DFT results

[HSE06] GaAl3P4 (P-43m), Cu on Al's site, an ordered alloy (remark: less sure for a partly filled d or f shell; this method missed its lab check): trap level Et − Ev (0/-1) = 0.67 eV, trap depth Ec − Et (0/-1) = 1.63 eV, trap level Et − Ev (-1/-2) = 1.22 eV, trap depth Ec − Et (-1/-2) = 1.09 eV
[r2SCAN] ZrHfO4 (#7), Mg-Sc pair (Mg(Hf)–Sc(Hf)), ordered alloy, ground-state structure in each charge state (remark: the pair may not be bound; its two charges lie on unlike sites or axes; not checked against measurements): trap level Et − Ev (-1/-3) = 0.81 eV, shift per unit pressure of the (-1/-3) defect level measured from the valence band edge, ET − EV = 4 meV/GPa, pressure coefficient of EC − ε(-1/-3) = 9 meV/GPa
[HSE06] cubic Al3InAs4 (#215), Au at the In position (Au(In)), ordered phase of the alloy (remark: spin-orbit coupling matters here, and is left out; less sure for a partly filled d or f shell): trap level Et − Ev (-1/-2) = 1.11 eV, trap depth Ec − Et (-1/-2) = 1.04 eV
[DD-r2SCAN] 4H-SiC (P63mc), Si on C's site next to a vacancy of C, on the hexagonal site of C and the quasi-cubic site of C, net spin 0 μB at charge 0 and 1 μB at charge -1: trap level Et − Ev (0/-1) = 2.83 eV, trap depth Ec − Et (0/-1) = 0.67 eV
[HISS] wurtzite AlN, Tc at the Al position (Tc(Al)), total magnetic moment 4 μB for q = 0 and 5 μB for q = -1, metastable configuration at q = 0 (remark: this method missed its lab check): trap level Et − Ev (0/-1) = 3.87 eV, trap depth Ec − Et (0/-1) = 2.75 eV
[HSE06] wurtzite GaN, Nb at the Ga position (Nb(Ga)), ground-state structure at each charge state q (remark: not checked against measurements): trap level Et − Ev (+1/0) = 3.04 eV, shift per unit pressure of the (+1/0) defect level measured from the valence band edge, ET − EV = 5 meV/GPa, pressure coefficient of EC − ε(+1/0) = 33 meV/GPa
[HSE06] m-HfO2, interstitial W atom (W(i)), μ_tot(q = -3) = 1 μB, μ_tot(q = -4) = 0 μB (remark: one charge is never the lowest (negative U)): trap level Et − Ev (-3/-4) = 5.37 eV, trap depth Ec − Et (-3/-4) = 0.35 eV
[DD-r2SCAN] diamond cubic Si (#227), S-F pair (S(Si)–F(i)), μ_tot(q = +1) = 0 μB, μ_tot(q = 0) = 1 μB (remark: it has rearranged away from the named sites): trap level Et − Ev (+1/0) = 1.03 eV, trap depth Ec − Et (+1/0) = 0.12 eV
[r2SCAN+rVV10 with spin–orbit coupling] Ca_ad on free-standing ML 2H-WS2 (remark: a shallow level, mostly set by the cell's size; depends on the cell's size; such values missed their lab check): trap level Et − Ev (+1/0) = 1.24 eV, trap depth Ec − Et (+1/0) = 0.47 eV, position of the +1/0 defect transition level relative to E_vac = -4.48 eV
[DD-r2SCAN] α-quartz SiO2, Mg-P pair (Mg(Si)–P(Si)), μ_tot(q = +2) = 1 μB, μ_tot(q = +1) = 0 μB (remark: it has rearranged away from the named sites): trap level Et − Ev (+2/+1) = 2.41 eV, trap depth Ec − Et (+2/+1) = 8.17 eV
[r2SCAN+rVV10] Re interstitial inside the layer of free-standing monolayer 2H-WSe2 (remark: the same atoms are lower as another defect; its charges may be different centres; such values missed their lab check): trap level Et − Ev (+2/+1) = -0.42 eV, trap depth Ec − Et (+2/+1) = 2.12 eV, position of the +2/+1 defect transition level relative to E_vac = -5.76 eV, trap level Et − Ev (+1/0) = 0.53 eV, trap depth Ec − Et (+1/0) = 1.18 eV, position of the +1/0 defect transition level relative to E_vac = -4.82 eV
[HSE06] Ga3AlP4 (P-43m), W on Al's site, an ordered alloy (remark: spin-orbit coupling matters here, and is left out; less sure for a partly filled d or f shell): trap level Et − Ev (+1/0) = 1.18 eV, trap depth Ec − Et (+1/0) = 1.11 eV, trap level Et − Ev (0/-1) = 1.69 eV, trap depth Ec − Et (0/-1) = 0.60 eV